Computed values

| Crystal | Case | Functional | Remark | Basal-plane static dielectric constant at fixed strain | c-axis static dielectric constant, strain-clamped |
|---|---|---|---|---|---|
| wurtzite-structure ZnO with 8.33% cation-site occupancy by yttrium and 4.17% charge-compensating metal-site vacancies | zero external stress, random alloy modelled by one Zn42Y4O48 SQS | r2SCAN | not checked against measurements | 10.65 | 12.51 |
| wurtzite AlN with Li on 4.17% of the cation sites and P on 4.17% of the cation sites | stress-free, one quasi-random Al44Li2P2N48 cell | r2SCAN+rVV10 | - | 8.04 | 9.57 |